Simulation summary

Compound	Symmetry	Theory	Result
Li2SnS3	C2/c	r2SCAN	effective electron mass at 9° to the c direction 0.58 m_0; effective electron mass in the b direction 1.3 m_0; electron mass in a direction 9° away from the perpendicular to the b–c plane 2.5 m_0
ScAg6Al6	Immm	r2SCAN	Drude plasma frequency 3.92 eV; √⟨v_F²⟩ 6.09 ×10⁵ m/s; ρ0λ product 21.1 ×10⁻¹⁶ Ω m²; plasma frequency along the direction where it is lowest 3.50 eV; maximum plasma frequency 4.28 eV; figure of merit ρλ along the optimal transport axis 17.7 ×10⁻¹⁶ Ω m²
ZrTa3V8	P3m1	r2SCAN	rigidity modulus 33.1 GPa; elastic modulus (E) 94.0 GPa; Poisson's ratio 0.42; volumetric mass density 9.44 g/cc; bulk modulus −V(∂P/∂V) 191 GPa; universal elastic anisotropy (AU) 0.20
HoZn5	P6_3/mmc	r2SCAN	partial DOS of Ho 5d states at EF per eV and Ho atom 0.72; partial DOS of Zn 3d states at EF per eV and Zn atom 0.007
Fe3Pt4Cu	P4/mmm	r2SCAN	DOS at the Fermi level (SOC included) 0.59 per eV per atom; cohesive energy Ec including the spin-orbit interaction 5.08 eV per atom
La3RuZn	P-1	r2SCAN	Drude plasma frequency 2.42 eV; √⟨v_F²⟩ 2.94 ×10⁵ m/s; ρ0λ product 26.3 ×10⁻¹⁶ Ω m²; plasma frequency along the direction where it is lowest 2.09 eV; maximum plasma frequency 2.60 eV; figure of merit ρλ along the optimal transport axis 23.5 ×10⁻¹⁶ Ω m²
Ta5Ru3	Cmmm	r2SCAN	rigidity modulus 106 GPa; elastic modulus (E) 280 GPa; Poisson's ratio 0.32; volumetric mass density 15.5 g/cc; bulk modulus −V(∂P/∂V) 256 GPa; universal elastic anisotropy (AU) 0.14
LaUS3	Pnma	r2SCAN	Bader volume averaged over La sites 20.6 Å³; Bader volume averaged over U sites 20.9 Å³; Bader volume averaged over S sites 26.2 Å³